Simulation summary

Compound  Symmetry  Method  Calculated E_gap [eV]
Ag₂FeO₄  Fddd  GGA-PBE  0.00
Hf₃Ni₃Sb₄  I4̄3d  HSE  0.78
Li₅Lu₅Mg₂O₁₂  F222  DD-RSH-CAM with spin-orbit coupling  7.69
Mg₂SiSe₄  I4̄2m  HSEsol  3.69